Computed values

r2SCAN+U run on Fe₃GeO₆ in C2, monoclinic finished: magnetic moment = 0.90 μB/atom
r²SCAN run on K₃BeF₅ in I4/mcm, tetragonal finished: formation enthalpy = -3.24 eV/atom
r²SCAN run on PbSnS₃ in Cmce, orthorhombic finished: magnetic moment = 0.00 μB/atom
r2SCAN+rVV10 run on CsSbTe₃ in P2₁/c, monoclinic finished: magnetic moment = 0.00 μB/atom
r2SCAN+rVV10 run on UNF₂ in Cmcm, orthorhombic finished: atomic volume = 12.8 Å³/atom
r2SCAN+U run on SrBeWO₅ in C2/c, monoclinic finished: D_calc = 6.21 g/cm3, signed distance to the hull of all other phases (positive above) = 133 meV per atom
PBE run on Zn₂AlSi₂N₅ in P2₁, monoclinic finished: formation enthalpy = -0.86 eV/atom
r2SCAN+rVV10 run on BiCuPdO₄ in C2/c, monoclinic finished: D_calc = 8.86 g/cm3, E_coh = 4.18 eV/atom, density of states at the Fermi level = 0.284 per eV per atom
HSE06 run on K₂Al₂As₂O₇ in P3̄m1, trigonal finished: theoretical Eg^dir = 5.71 eV
r2SCAN+U run on LiFeSiO₄ in Pc, monoclinic finished: maximum spin polarization of the current over all directions = 0.0 %, largest altermagnetic band splitting = 0.00 eV, average AM spin splitting = 0.000 eV, altermagnetic (AM) stabilisation energy ΔE = min(E_non-AM) − min(EAM) = -0.8 meV per magnetic atom
r2SCAN+D4 run on Ti₃Te₄ in P3̄m1, trigonal finished: maximum local magnetic moment = 1.12 Bohr magnetons, spontaneous magnetization = 0.00 T, magnitude of the spin polarization at the Fermi level = 0.0 %, lowest energy among non-FM spin configurations, referenced to FM = -1 meV per magnetic atom
r2SCAN+U+V run on TlMn2ScSe4 in P-3m1, element: Mn finished: average linear-response Hubbard U (r2SCAN) = 5.37 eV, metal–ligand ⟨V⟩ (LR, r2SCAN) = 0.44 eV